We ran a mean-field microkinetic model on optB88-vdW//rev-vdW-DF2 (worse than guessing on published processes) on thermal ALD of Ir on Ir(111) using sequential pulses of Ir(C₂H₄)₂(acac), O₃ and H₂ (doses: 10 Pa for 2 s then 100 Pa for 10 s then 100 Pa for 10 s, with 5 s purges, acac: acetylacetonate) (remark: this model missed its lab check; the model has no sink for the precursor's carbon, so any that stays limits growth; no growth of Ir, with solid C favoured; that may be false, as this functional puts deposition too far uphill; not yet steady) and found that its net Ir growth per cycle (100 °C) is 0.00 atoms/nm².

When a silicon–oxygen defect pair (Si_In–Oᵢ) in bixbyite In₂O₃ (charge +2, spin 1/2, on the In site with 6 O at a mean 2.19 Å, about C1 symmetry, nucleus: O with 1 Si at 1.77 Å and 2 In at 2.21 to 2.25 Å, 2.36 Å from the atom with the most spin) is calculated with PBEsol on HSE06 geometries (remark: the sign means little, as η is near 1), the quadrupole coupling eQVzz/h of ¹⁷O is -2.72 MHz.

We ran B2GP-PLYP-D3(BJ)//ωB97X-D3(BJ) on the dissociative attachment of a free electron to NbO(NH₂) (gas phase, products Nb(NH₂)⁻ and O) (remark: not checked against measurements; spin-contaminated) and found that its thermochemical threshold energy at 0 K is 7.02 eV.

We ran HISS on a vacancy–vacancy defect pair (Va_O–Va_Zn) in ZnGaInO₄ [P2/m, monoclinic] (cation-ordered structure, O site coordinated by 2 Ga + 2 Zn, average distance 1.99 Å, total magnetic moment 0 μB for q = +2 and 1 μB for q = +1, metastable configuration for q = +1) (remark: one charge is never the lowest (negative U); such barriers missed their lab check, and real ones can be far lower) and found that its classical capture barrier from the configuration-coordinate curves (hole capture at charge +1) is 0.76 eV.

When the surface dissociation step SiH₃F* + * → SiH₂F* + H* on Co/Si-terminated CoSi(100) is calculated with RPBE//rev-vdW-DF2 (remark: it probably has a faster way to split), the activation barrier from the adsorbed reactant is 0.21 eV and the energy of the transition state relative to the gas-phase reactant is -0.42 eV.

We ran HISS on interstitial Mo in monoclinic HfO2 [P21/c] (net spin 0 μB at charge 0 and 1 μB at charge -1, in a metastable form at charge 0) (remark: a lower electronic state was found; the host also self-traps holes; such values missed their lab check) and found that its vertical emission energy if radiative (hole capture at charge -1) is 4.49 eV.

We ran r2SCAN-D4//PBE0-D3(BJ) on the gas-phase reaction Al(C2H5)2(CH3O) → Al(C2H5)2 + CH3O (remark: not checked against measurements) and found that its reaction enthalpy at 298 K is 454.7 kJ/mol.

We ran DFT-PBEsol on the (101̄0) 180° domain wall in wurtzite ZnS (zigzag inversion domain boundary IDB*) (remark: not checked against measurements) and found that its wall energy is 155.4 mJ/m², its barrier for the whole wall to move one step is 255.2 mJ/m² and its change in polarization across the wall is 129.0 μC/cm².

We ran RPBE on S substituting for Sc at the metastable form of the coincidence interface of Al3Sc(111) with N-terminated wurtzite AlN(000-1) (area per solute 1.16 nm², supercell with 4:13 surface cells, rotation angle 13.9°, in-plane strains in AlN of 3.2% and 3.2%) (remark: the same calculation in r2SCAN missed its lab check; an idealized interface, with no sites tried inside the AlN; the clean interface may be only metastable; the conductor would break within itself first; the fracture surfaces are metastable) and found that its Rice-Wang change in the work of separation per solute atom (negative if embrittling) (solute on the Al3Sc fracture surface) is -0.85 eV.

When the TiCl₂I + Cl channel of gas-phase TiCl₃I dissociation is calculated with B2GP-PLYP-D3(BJ)//ωB97X-D3(BJ) (remark: not checked against measurements), the bond dissociation energy at 0 K is 4.10 eV.

When the reaction CH2NCH2* → CH2NCH* + H* on Si-terminated tetragonal WSi2(112) is calculated with harmonic transition-state theory on RPBE//rev-vdW-DF2, the log10 of the forward rate constant in s⁻¹ (200 °C) is 0.9, the log10 of the forward rate constant in s⁻¹ (300 °C) is 3.0, the log10 of the forward rate constant in s⁻¹ (400 °C) is 4.5 and the log10 of the backward rate constant in s⁻¹ (300 °C, per site at unit coverages) is 4.7.

We ran PW6B95-D3(BJ)//ωB97X-D3(BJ) on the homogeneous gas-phase protolytic reaction between Ni(CH₂CHCH₂)₂ and HCl producing Ni(CH₂CHCH₂)Cl and CH₃CHCH₂ (remark: the same calculation in ωB97M-V missed its lab check on activation energies) and found that its activation enthalpy at 298 K (from separated reactants, singlet path) is 38.5 kJ/mol.

We ran ωB97M-V//PBE0-D3(BJ) on the gas-phase reaction RuBr3 + H2 → RuHBr2 + HBr (remark: not checked against measurements) and found that its reaction enthalpy at 298 K is 24.3 kJ/mol, its Gibbs energy of reaction at 298 K and 1 bar is 17 kJ/mol, its Gibbs energy of reaction at 500 K and 1 bar is 11 kJ/mol and its Gibbs energy of reaction at 700 K and 1 bar is 6 kJ/mol.

We ran rev-vdW-DF2 on r2SCAN+rVV10 geometries on the reaction Hf-N + HF → Hf-F + H-N of one molecule with one Hf-N bond in non-crystalline Hf₂Si₂O₅N₂ (at one 2.12 Å bond picked for a low product, with the attacked Hf bonded to 3 N and 3 O, and the leaving N to 2 Si and 1 Hf at angles of 121° and 123° to the bond) (remark: the same calculation in r2SCAN+rVV10 missed its lab check on reaction energies; a learned potential made the glass; other bonds change too; the search is unsure in glasses with a metal; the molecule splits at another bond first; the attacked bond doesn't fully break) and found that its reaction energy (from the free gas and the empty glass, negative if favourable) is -1.96 eV.

We ran ωB97M-V//ωB97X-D3(BJ) on the gas-phase dissociation IrO2H⁻ → IrO2 + H⁻ (remark: not checked against measurements) and found that its dissociation energy at 0 K is 4.66 eV.

When substitutional tin on the tungsten site (Sn_W) in 2H-WSe₂ [P6₃/mmc, hexagonal] is calculated with r2SCAN+rVV10 with HSE06 band edges, the zero phonon line (electron capture at charge 0) is 0.93 eV, the relaxation energy (electron capture at charge 0) is 0.06 eV and the emission width at 300 K (electron capture at charge 0) is 0.13 eV.

We ran r2SCAN + a Boltzmann size-effect model on rock-salt TaC [Fm-3m] ((111) top surface, current in that plane and perpendicular to [10-1], single crystal with fully diffuse surfaces) (remark: not checked against measurements; its bulk resistivity comes from a calculation that missed its lab check; the phonons aren't converged) and found that its thin-film resistivity at 295 K (5 nm thick) is 28.8 μΩ cm, its thin-film resistivity at 295 K (10 nm thick) is 24.6 μΩ cm and its thin-film resistivity at 295 K (20 nm thick) is 22.7 μΩ cm.

We ran DFT (LDA) on zinc blende ZnO (fully relaxed cell) and found that its lattice constant a is 4.491 Å.

When tricarbonyl(2,3-dimethylbutadiene)ruthenium adsorbed on a full inhibitor layer of trimethoxy(propyl)silane (bound by Si(nPr)(OMe)3 + H* → SiC5H13O2* + CH4O; 2.8 per nm²), less one molecule per cell, on a-SiO₂ (4.1 OH/nm²) (simulation cell cross-section 1.45 nm²) is calculated with HSE06-D3(BJ)//r2SCAN+rVV10 (remark: not checked against measurements; one patch of a glass that a learned potential made; the slab has a lower form), the molecular adsorption energy (negative if bound) is -0.93 eV.

We ran DFT-HSE06 on substitutional titanium on the silicon site (Ti_Si) in sinoite (Si₂N₂O) (charge -1, spin 1/2, about C1 symmetry, nucleus: Si with 1 O at 1.64 Å and 3 N at 1.67 to 1.75 Å, 2.99 Å from the atom with the most spin) and found that its net spin on the atom (in its Voronoi cell) is 0.005 electrons, its net s spin on the atom (in its PAW sphere) is 0.002 electrons and its net p spin on the atom (in its PAW sphere) is 0.002 electrons.

When Ta substituting for Li at a (112̄0)-oriented 180° domain wall in R3c LiTaO₃ (Y wall, defect charge +4, fractional position (0.25, 0.25, 0.25) in the non-polar parent's rhombohedral cell, areal density one defect per 81 Å²) is calculated with r2SCAN+rVV10 (remark: not checked against measurements), the barrier for the same area of wall without the defect is 0.130 eV.

When an O atom (bonded to 2 In and 1 Ga; 3.82 Å from the defect) at interstitial H (charge -1; as a hydroxyl; nearest metals In at 2.6 Å, In at 2.7 Å, Ga at 2.9 Å, Ga at 3.0 Å and Ga at 3.2 Å) in a-InGaO (In:Ga = 1:2) is calculated with LAK on r2SCAN geometries (remark: such values missed their lab check; a learned potential made the glass; metals trap two of the electrons, and in HSE06 such forms are almost never as stable as charge +1; includes a lasting rearrangement of the glass), the quadrupole coupling C_Q of ¹⁷O is 4.68 MHz.

We ran PBEsol on r2SCAN geometries on substitutional Au on the Ta site in amorphous Ta₅₀C₂₅N₂₅ (sample mean, one value per site) (remark: not checked against measurements; a learned potential made the glass; some hops don't start from their lowest state; only 2 sites gave a value; sites were chosen for an easy hop of the host's atom) and found that its barrier to hop into a neighbouring Ta vacancy is 0.05 eV.

We ran ωB97M-V/SMD//B3LYP-D4 on the aqueous cleavage of the B-O bond of B(OH)F-OSi(OH)3 (a cluster model of borosilicate glass) by F⁻ (3 further explicit waters, etchant at 1 mol/L, associative path) (remark: this method missed its lab check; the change with temperature is unreliable; rough, as its top isn't a saddle) and found that its Gibbs energy barrier at 80 °C (largest rise from the reactants or any minimum reached first) is 97.1 kJ/mol and its log10 of the Eyring rate per bond in s⁻¹ (80 °C, 1 mol/L of etchant) is -1.5.

When the isolated neutral F–Kr diatomic system (energy: CM frame, scattering: classical, potential: repulsive part, state: lowest found) is calculated with scalar-relativistic MP2 (remark: not checked against measurements), the momentum-transfer cross section (at 100 eV) is 2.70 Å², the momentum-transfer cross section (at 300 eV) is 1.64 Å², the momentum-transfer cross section (at 1000 eV) is 0.794 Å² and the momentum-transfer cross section (at 3000 eV) is 0.355 Å².

When the reaction O-H* + Hf(NMe2)4 → O-Hf(NMe2)3* + HNMe2 (Hf(NMe2)4 = tetrakis(dimethylamido)hafnium) at a full inhibitor layer of butylphosphonic acid (bound by BuPO3H2 + OH* → PC4H10O3* + H2O; 4.5 per nm²) on hydroxylated monoclinic ZrO₂(1̄11) with 4.5 bridging OH nm⁻² (lateral cell area 1.33 nm², under 10 Pa of gas) is calculated with transition-state theory on r2SCAN+rVV10 (remark: not checked against measurements; from a constrained structure, not a true saddle; the reference layer relaxed to a lower form; with estimated vibrations), the log10 of the prefactor of the reaction from the adsorbed state in s⁻¹ (250 °C) is 7.1 and the log10 of the rate constant of the reaction from the adsorbed state in s⁻¹ (250 °C) is -98.2.

We ran B2GP-PLYP-D3(BJ)//ωB97X-D3(BJ) on gaseous MoCl6 (name: molybdenum hexachloride) (remark: not checked against measurements) and found that its adiabatic ionization energy (the cation is rearranged) is 9.51 eV, its vertical electron affinity is 4.15 eV, its adiabatic electron affinity is 4.42 eV and its anion vertical detachment energy is 4.37 eV.

We ran TASK on r2SCAN geometries on c-Si (Fd-3m) containing 1.5×10²¹ As atoms per cm³ on lattice sites (3.12 at.%) (neutral dopants on a regular lattice, r2SCAN cell of the dopant-free crystal, SOC off) (remark: not checked against measurements) and found that its number of free electrons per dopant is 1.

We ran RPBE ΔSCF on r2SCAN+rVV10 geometries on an N atom (bonded to 2 C and Si, and to Mo of the surface) of intact adsorbed SiH3(NiPr2) on clean (110) surface of molybdenum (adsorbed at a surface density of 0.89 × 10¹⁴ per cm²) (remark: its lab check passed, but had no case like this; at best metastable, as a reacted form is lower) and found that its core-level N 1s binding energy (from the Fermi level, calibrated to one measured line) is 398.66 eV.

When SiHN(C(CH3)(NCH3))(CH3) adsorbed on Sc/Si-terminated ScSi(010) (axes c < a < b) is calculated with r2SCAN+rVV10//rev-vdW-DF2 (remark: the same calculation in rev-vdW-DF2 missed its lab check; the program warned about an electronic state), the formation energy (against CH4(g), NH3(g), SiH4(g) and H2(g)) is 2.86 eV.

We ran ωB97M-V//ωB97X-D3(BJ) on gaseous SbFCl (name: chlorofluoroantimony) and found that its Sb 5p share of the orbital emptied by vertical ionization is 82 %, its Cl 3p share of the orbital emptied by vertical ionization is 10 %, its F 2p share of the orbital emptied by vertical ionization is 5 % and its root-mean-square radius of the orbital emptied by vertical ionization is 1.8 Å.

We ran LAK on r2SCAN geometries on an O atom (bonded to 2 In and 1 Ga; 2.83 Å from the defect) (the higher in coupling of 2 such) at an O vacancy (charge 0; the missing O was bonded to 3 In and 1 Ga; nearest metals In at 1.7 Å, In at 2.0 Å, Ga at 2.2 Å, In at 2.7 Å and Ga at 3.3 Å) in a-InGaO (In:Ga = 2:1) (remark: such values missed their lab check; a learned potential made the glass; includes a lasting rearrangement of the glass) and found that its quadrupole coupling C_Q of ¹⁷O is 4.83 MHz.